DFT results

* HfZr3Co4Pt4In4 (space group P-43m): LAK N(E) within ~0.4 eV of E_F 0.225 states/eV per atom, spin polarization ratio near the Fermi energy 45.41 %, maximum spin magnetic moment on a single atom 1.867 Bohr magnetons
* MgTe (space group F-43m), +1% biaxial strain in the (110) plane, other dimensions held: PET-MAD-S 1.6 (machine-learned potential) energy difference ΔE with respect to the unstrained lattice 1.696 meV/atom, mean in-plane stress (negative in compression) 0.774 GPa
* Cd₃Se₅TeZn₃ (space group P3m1, trigonal), -0.8% (0001) biaxial strain: M05-2X calculated band-gap energy 3.77 eV
* Cu₄IrTi (space group F-43m, cubic), +2.4% (001) biaxial strain, out-of-plane dimension fixed: DFT-LDA N(E) within ~0.2 eV of E_F 0.785 states/eV per atom, energy difference ΔE with respect to the unstrained lattice 20.66 meV/atom, mean in-plane stress (negative in compression) 10.88 GPa